Calculated properties

ωB97X-D3(BJ) predicts that the product complex for NH3 + Si(OCH3)(OSiH3)3 → Si(OH)(OSiH3)3 + CH3NH2 in the gas phase (singlet; second reactant: a molecular model of a methoxy group; surface modeled: silica) has a d(C–N) for the bond formed by the reaction of 1.47 Å and a Mayer bond order (MBO) of the C–N bond created during the reaction of 1.02.

RPBE//rev-vdW-DF2 gives the dissociation step cyclo[C(CH2CH3)(SiI3)CHCHCHCH]_ads → CpEt_ads + SiI3_ads on the NiSi2(111) slab terminated by Si a transition-state energy relative to the gas-phase reactant of 1.27 eV.

r2SCAN+rVV10 predicts that the reaction [C7H5O2]* + Ru(tmm)(CO)3 → [C7H5O2]Ru(tmm)(CO)2* + CO (Ru(tmm)(CO)3 = tricarbonyl(trimethylenemethane)ruthenium) at a full inhibitor layer of benzoic acid (bound by PhCOOH + OH* → C7H5O2* + H2O; 0.7 per nm²) on SiOCH, modeled as methylated amorphous SiO2 with 2.8 Si-CH3 and 1.4 OH per nm² (1.45 nm² supercell) (remark: not checked against measurements; one patch of a glass that a learned potential made; the slab may have a lower form) has a reaction energy from the separated reactants to the adsorbed products of 1.07 eV and an energy of the separated products relative to the separated reactants of 1.08 eV.

PBE0-D3(BJ) on r2SCAN+rVV10 geometries predicts that one CO molecule in organosilicate glass (SiCOH) with CH3/Si = 1 (Si22C22O33H66 model) (most favorable site in one cell, center to nearest glass atom 2.7 Å before insertion, shortest contact after insertion 2.52 Å for O–H) (remark: not checked against measurements; the glass is a bond-switching model) has an energy of solution from the gas phase (negative if energetically favourable) of -0.25 eV.

r2SCAN with HSE06 band edges predicts that an Ir-on-Si substitution in beta-trisilicon tetranitride (space group P63/m, hexagonal) (under the most favourable growth conditions for the dopant, Δμ_Ir = -0.06 eV and Δμ_Si = -1.6 eV relative to the elemental phases) (remark: not checked against measurements) has a defect formation energy at the valence band maximum (q = +2) of 4.50 eV, a defect formation energy at the valence band maximum (q = +1) of 4.60 eV, a defect formation energy at the valence band maximum (q = 0) of 6.40 eV, a defect formation energy at the valence band maximum (q = -1) of 9.32 eV, a defect formation energy at the valence band maximum (q = -2) of 13.39 eV and an E_form (EF at midgap) of 6.40 eV.

RPBE on r2SCAN geometries gives Sn migration by the interstitial mechanism in Ti5Si3 (space group P63/mcm) (remark: not checked against measurements; a structure wasn't relaxed in its final electronic state) an Em along [001] of 2.84 eV, an upper limit on the migration energy for diffusion in all three dimensions of 5.42 eV, a highest saddle-point energy along the Sn diffusion path relative to bulk Sn of 3.90 eV, an energy of the true interstitial relative to the lowest-energy configuration, in which it occupies a host site of 1.17 eV and an activation energy for migration as a true interstitial, with no stop on a host atom's site of 1.66 eV.

PBEsol (partly with r2SCAN force constants) + T-matrix and Boltzmann transport predicts that a Sb-on-In substitution in wurtzite indium mononitride (defects of charge +2 at 1×10²⁰ cm⁻³, no scattering by free electrons or holes, mean over crystal directions) (remark: the same calculation in r2SCAN missed its lab check on dopants that give free carriers; the defect's scattering is probably a little low; the host's gap nearly or wholly closes in this functional) has a lattice thermal conductivity κL at 300 K including only the force-constant perturbation of the defect of 75.6 W m⁻¹ K⁻¹.

HSE06 on r2SCAN geometries predicts that an In atom (bonded to 6 O; 3.89 Å from the defect) at an O vacancy (charge 0; the missing O was bonded to 2 In and 1 Ga; nearest metals In at 1.7 Å, In at 2.1 Å, Ga at 2.4 Å, Ga at 3.1 Å and Ga at 3.4 Å) in non-crystalline InGaZnO4 formed by cooling at 270 kelvin per picosecond (remark: such values missed their lab check, which had only other elements; a learned potential made the glass; the structure isn't a minimum in HSE06) has a ¹¹⁵In NQCC (C_Q) of -221 MHz.

r2SCAN predicts that interstitial O at the coincidence interface of tetragonal MoSi2(110) with β-Si3N4(0001) (one impurity atom per 0.53 nm², near-coincidence match of 3:1 surface cells, in-plane rotation 29.9°, misfit accommodated by straining Si3N4 3.1% and 2.8%) (remark: not checked against measurements; an idealized interface, with no sites tried inside the Si3N4) has a most negative segregation energy from an interstitial site in bulk MoSi2 (negative if segregation is favoured) of -4.13 eV.

r2SCAN-D4//PBE0-D3(BJ) predicts that the gas-phase reaction IrCp(CO)2 → Ir(CO)2 + Cp (remark: not checked against measurements; spin-orbit coupling is treated only roughly) has a molar enthalpy of reaction at 298 K of 387.5 kJ mol⁻¹.

PBEsol predicts that a (110) SrTiO3/LaScO3 perovskite SL (1/1 cation-layer sequence, zero stress, sp. gr. P21) (remark: not checked against measurements) has a calculated Eg of 3.05 eV.

ωB97M-V/SMD//B3LYP-D4 with no outer waters predicts that aqueous [La(HO2)(H2O)7]²⁺ (distorted capped square antiprismatic, singlet, ligand bound by 1 O and 1 OH, protonated at coordinated O; ligand, in any protonation state: peroxide) has a La–O(ligand) Wiberg bond index of 0.45, a Wiberg bond order from La to the ligand's OH of 0.21, a minimum La–water Wiberg bond order of 0.23 and a maximum lanthanum–water bond order (Wiberg) of 0.25.